DFT results

1. a-Al₂O₃/1L-MoS₂ heterostructure, S atom (bonded to 3 Mo at 2.39 Å; 3.1 Å from the defect's centre; 1.5 Å into the monolayer MoS2 from the interface) at an O dangling bond (backed by two Al) (charge -1; 1.1 Å into the amorphous Al2O3 from the interface) in a stack: HSE06 ΔSCF on HSE06+D3(BJ) geometries (remark: atoms' shifts narrowly missed their lab check; one small model of the interface; includes a wider rearrangement of the stack) S 2p core-level binding-energy shift relative to the mean line inside the defect-free monolayer MoS₂ -0.29 eV
2. 4H-silicon carbide, defect pair of F in an interstitial position and S replacing C (Fᵢ–S_C), 4H polytype, charge -1, on the C site with 4 Si at 1.88 to 1.90 Å, atom: S with 4 Si at 2.20 to 2.30 Å and 1 F at 2.32 Å, part of the defect: PBEsol ΔSCF on r2SCAN geometries (remark: such values missed their lab check, which had only other elements) S 2p core-level shift with respect to S_C in the +2 charge state -1.88 eV